Simulation summary

When Cl₉Cs₃Lu₂ [R-3c, no. 167] is calculated with r²SCAN+rVV10 and r²SCAN, the frequency of the strongest IR mode is 271 1/cm, the IR intensity of the most intense mode is 492 km/mol, the infrared intensity sum is 1578 km/mol and the highest LO frequency of the IR-active modes is 298 1/cm. We ran DFT-r2SCAN on Ag₂CdGa₂S₈Zn₃ [P1, no. 1] and found that its frequency of the strongest IR mode is 286 1/cm, its IR intensity of the most intense mode is 479 km/mol, its infrared intensity sum is 4285 km/mol and its highest LO frequency of the IR-active modes is 381 1/cm.